Simulation summary

DFT (LDA) gives Sr₂CaI₆ in P-62m, #189 (remark: doubtful: the cell and its end members may not have kept one structure) an energy of mixing from SrI2 and CaI2 in the P-62m structure of -11.25 meV/atom.
DFT-PBEsol gives SrCa2I6 in P-6 (remark: doubtful: the cell and its end members may not have kept one structure) an energy of mixing from SrI2 and CaI2 in the P-62m structure of -2.855 meV/atom.